First-principles data

formula  space group  system  functional  remark  result
tetragonal Fe2CrCSn  P4/mmm, tetragonal  neutral Cr on the Sn site (Cr_{Sn}), cell size N_atoms = 30  r2SCAN  doubtful: the run may have ended in a false, metastable or unconverged electronic or spin state  mean radial shift ⟨Δr⟩ of the defect's first neighbours (negative if inward) -0.061 Å; maximum atomic displacement in the host lattice 0.081 Å
Co5Pt6Ni  Immm  neutral Pt vacancy (next to 7 Co, 1 Ni and 4 Pt), 36-atom cell  PBEsol  -  DOS within ~0.4 eV of E_F 1.254 states/eV per atom; spin polarization near the Fermi level -52.10 %; largest atomic spin magnetic moment 1.910 μB
Ca2Rh  I4/mcm  -  r2SCAN  -  DOS within ~0.4 eV of E_F 0.543 states/eV per atom
rhombohedral Ni2CaP2O8  R-3, rhombohedral  Ba-for-Ca substitution (Ba_{Ca}), 1 of 4 replaced  HSE06  -  computed maximum bandgap in the neighbourhood of the Fermi energy 5.592 eV; computed electronic gap between occupied and empty levels 5.592 eV; total spin magnetic moment of the cell 0.000 μB; largest atomic spin magnetic moment 1.757 μB
tetragonal Zn3NbZr4  P4/mmm, tetragonal  -  r2SCAN  -  DOS within ~0.4 eV of E_F 0.826 states/eV per atom
rhombohedral Al2PtCa  R3m, rhombohedral  -  PBEsol  -  K_0 70 GPa
LiNiH3  Pm-3m  neutral H vacancy, 40-atom cell, from the pure elements  HSE06  doubtful: it includes the strain energy of another functional's geometry  formation enthalpy 0.52 eV
Lu6In2S11O  P1  -  r2SCAN  -  density ρ 5.980 g cm⁻³; mean nearest-neighbor separation 2.527 Å; lattice parameter a 7.672 Å; cell parameter along the b axis 7.711 Å; cell parameter along the c axis 7.736 Å; average distance between O and its 4 nearest neighbours 2.348 Å